Simulation summary

When HfZr$_2$GeSe$_8$ (Pmm2) is calculated with MACE-MPA-0 (machine-learned potential), the wavenumber of the lowest-lying optical phonon at the Brillouin zone centre (negative if imaginary) is -75.27 cm-1. We ran DFT (PBEsol) on GaAl3O6 (Cm) (+1.5% biaxial strain in the (001) plane, other dimensions held) and found that its elastic strain energy is 5.464 meV atom⁻¹ and its avg. in-plane stress (+ = tension) is 6.279 GPa. We ran PBEsol+D3 on MgZnSiO$_4$ (I2$_1$2$_1$2$_1$) (+3% shear strain between [010] and [100]) (remark: doubtful) and found that its m$_h$* (harmonic average over directions) is 3.175 m₀. We ran LAK on BaCaZr$_2$O$_6$ (P4/mmm) (on the lattice of BaSrZr2O6) and found that its effective mass of electrons is 0.55 m₀.